Calculated properties

## trigonal ZrSeTe (P3m1, trigonal), neutral selenium self-interstitial, supercell size: 27 atoms
PBE+D3(BJ) results
electronic DOS in a window of about ±0.4 eV centered on the Fermi energy: 0.367 states/eV per atom

## monoclinic ordered Zr0.2Ti0.8N (C2/m, monoclinic), lead incorporated on the titanium sublattice (site 2 of 2), 1 out of 12
DFT (LDA) results
electronic DOS in a window of about ±0.4 eV centered on the Fermi energy: 0.391 states/eV per atom